{"formula": "CoRhIr4", "sg": "Cmc21", "xc": "DFT (r2SCAN)", "magnitude of the Co spin magnetic moment with spin-orbit coupling [Bohr magnetons]": 2.11}
{"formula": "CaZr(BO3)2", "sg": "R-3", "xc": "DFT (r2SCAN)", "incompressibility [GPa]": 123}
{"formula": "cesium mercury palladium chloride Cs2HgPdCl6", "sg": "I4/mmm", "xc": "r²SCAN+rVV10", "second-order elastic constant C11 [GPa]": 38.0, "second-order elastic constant C12 [GPa]": 20.8, "second-order elastic constant C13 [GPa]": 10.1, "second-order elastic constant C33 [GPa]": 43.6, "second-order elastic constant C44 [GPa]": 7.8, "second-order elastic constant C66 [GPa]": 21.7}
{"formula": "titanium palladium carbide Ti3PdC", "sg": "Imma", "xc": "DFT (r2SCAN)", "mean Bader atomic volume of titanium [Å3]": 10.3, "mean Bader atomic volume of palladium [Å3]": 26.6, "mean Bader atomic volume of carbon [Å3]": 13.7}
{"formula": "potassium cadmium plutonium bromide KCdPuBr6", "sg": "P-31c", "xc": "r²SCAN+U", "mean atomic volume [Å³ per atom]": 36.8}
{"formula": "cobalt palladium phosphide CoPd5P", "sg": "P4/mmm", "xc": "DFT (r2SCAN)", "Co 3d PDOS per atom integrated over occupied states": 7.4, "centroid of the occupied Co 3d PDOS (EF = 0) [eV]": -3.11, "Pd 4d PDOS per atom integrated over occupied states": 9.3, "centroid of the occupied Pd 4d PDOS (EF = 0) [eV]": -3.11, "P 3p PDOS per atom integrated over occupied states": 3.4, "centroid of the occupied P 3p PDOS (EF = 0) [eV]": -5.41}
{"formula": "iridium indium boride Ir6In5B2", "sg": "P-62m", "xc": "DFT (r2SCAN)", "B 2p PDOS per atom integrated over occupied states": 2.5, "centroid of the occupied B 2p PDOS (EF = 0) [eV]": -4.83}
{"formula": "La-Fe-Sn compound LaFeSn2", "sg": "P-1", "xc": "DFT (r2SCAN)", "partial DOS of La 5d states at EF per eV and La atom": 0.32, "partial DOS of La 4f states at EF per eV and La atom": 0.084, "partial DOS of Fe 3d states at EF per eV and Fe atom": 0.64, "partial DOS of Sn 5s states at EF per eV and Sn atom": 0.027, "partial DOS of Sn 5p states at EF per eV and Sn atom": 0.16}
{"formula": "Ba3ScNp2O9", "sg": "Cm", "xc": "r²SCAN+U", "mean Bader effective charge QB of Ba [e]": 1.59, "mean Bader effective charge QB of Sc [e]": 2.10, "mean Bader effective charge QB of Np [e]": 2.54, "mean Bader effective charge QB of O [e]": -1.33}
{"formula": "Y2RuAl3", "sg": "R-3m", "xc": "DFT (r2SCAN)", "mean atomic volume [Å³ per atom]": 19.1}
{"formula": "rubidium molybdenum chloride RbMoCl6", "sg": "C2/c", "xc": "r²SCAN+U+rVV10", "net magnetization [μB/atom]": 0.12}
{"formula": "Hf-Rh compound Hf5Rh3", "sg": "P4/mmm", "xc": "DFT (r2SCAN)", "partial DOS of Hf 5d states at EF per eV and Hf atom": 0.54, "partial DOS of Rh 4d states at EF per eV and Rh atom": 0.56}